DFT results

hydrogen transfer from adsorbed Ta(CH₃)(NH₃)Cl₂ to the N-terminated ε-TaN(101̄1) surface to form adsorbed Ta(CH₃)(NH₂)Cl₂ | rev-vdW-DF2 | N-H distance in the transition state (breaking bond) 1.38 Å | magnitude of the transition state's imaginary frequency (rigid slab) 1439 cm-1 | net Bader charge on the adsorbate in the transition state 0.05 e | zero-point correction to the forward barrier -0.19 eV